With DFT-HSE06, we obtain for a single oxygen vacancy with an added SH unit near the amorphous HfO₂/amorphous In₂O₃ heterointerface (z = 0.6 Å into amorphous In₂O₃, with z = 0 at interface 1) (remark: one site in one model; a lower structure may be missing; the passivant doesn't stay bonded at the defect; includes a wider rearrangement of the stack; not checked against measurements) a SH binding energy referenced to the free radical (EF at the valence band edge EV of amorphous In₂O₃, positive if favorable) of 3.89 eV and a SH binding energy Eb (vs. free radical, positive = bound, EF at a-In₂O₃ midgap) of 2.87 eV. Calculations on a Si dangling bond (backed by three O) with added SH near the interface of SiO2 on Si(001) (z = 3.1 Å into amorphous SiO₂, with z = 0 at interface 1) with DFT-HSE06 (remark: one site in one model; the site was built around H, so may be tight; a lower structure may be missing; not checked against measurements) yield an EB vs. free SH radical, positive if bound, constant charge 0 of 4.11 eV, a binding energy (positive if bound) relative to a free SH radical (Fermi level at the VBM of Si) of 3.86 eV, a binding energy (positive if bound) relative to a free SH radical (Fermi level at mid-gap of Si) of 4.11 eV and a binding energy (positive if bound) relative to a free SH radical (Fermi level at the CBM of Si) of 4.11 eV. With HISS, we obtain for a Si dangling bond (backed by two Si and one O) with added SH near the interface of HfO2/SiO2 on Si(001) (distance from interface 1 0.6 Å, within Si, upper (001) face adjoining SiO₂) (remark: one site in one model; the site was built around H, so may be tight; a lower structure may be missing; not checked against measurements) an EB vs. free SH radical, positive if bound, constant charge 0 of 2.85 eV, a binding energy (positive if bound) relative to a free SH radical (Fermi level at the VBM of Si) of 2.35 eV, a binding energy (positive if bound) relative to a free SH radical (Fermi level at mid-gap of Si) of 2.85 eV and a binding energy (positive if bound) relative to a free SH radical (Fermi level at the CBM of Si) of 2.85 eV.